DFT results

Formula & System & Functional & Remark & Result \\
\hline
perovskite (SrTiO3)_4 containing 1 substitutional Hf at Ti positions & (001) film at -2% biaxial strain, space group P4, pseudocubic axes a ≤ b, single domain at 0 K and fixed strain & r²SCAN+rVV10 with PBEsol's Born charges and ε∞ & this method missed its lab check; for one orientation of the dopants; the cell is polar, so this may be a frozen ferroelectric's response; omits the quantum motion that keeps real SrTiO3 non-polar & relative permittivity normal to the film between −1 and +1 MV/cm 40.2; field-induced polarization perpendicular to the film at 1 MV/cm, for the stiffer field polarity 3.30 μC cm⁻²; energy-storage density W at 1 MV/cm normal to the film in the stiffer sense 1.60 J/cm³ \\
anatase-type TiO2 with Hf occupying 1 of the Ti sites in 8 formula units & (001) film at +2% biaxial strain, space group P2, the ideal anatase cell's axes a ≤ b, single domain at 0 K and fixed strain & r²SCAN+rVV10 with PBEsol's Born charges and ε∞ & this method missed its lab check; the cell is polar, so this may be a frozen ferroelectric's response & relative permittivity normal to the film between −1 and +1 MV/cm 31.5; out-of-plane induced polarization at 1 MV/cm 2.70 μC cm⁻²; capacitive energy density at 1 MV/cm (E ⊥ film plane) 1.35 J/cm³ \\